[hybrid DFT (HSE06)] SiS2-type beryllium iodide, substitutional B on the Be site, 25% B (remark: doubtful): total spin magnetic moment of the cell = 0.250 Bohr magnetons, largest single-site spin moment (m_max) = 0.068 Bohr magnetons
[DFT (PBE)] HfTiZr2Si4O16 [#5], neutral Si monovacancy (site 1 of 3), 24-atom cell: total spin magnetic moment of the cell = 4 Bohr magnetons, largest single-site spin moment (m_max) = 0.633 Bohr magnetons
[DFT (PBEsol)] galena (lead sulfide) [#225], neutral S-on-Pb antisite defect, 32-atom cell (remark: doubtful): total spin magnetic moment of the cell = 1.981 Bohr magnetons
[rSCAN] HfSi3O8 [C2/m], N substituting for O (site 1 of 3), 12.5% N: total spin magnetic moment of the cell = 1 Bohr magnetons, largest single-site spin moment (m_max) = 0.630 Bohr magnetons